According to r2SCAN+U, ilmenite-type SnMnO3 has an isochoric specific heat at 298 K of 0.441 J/(g K).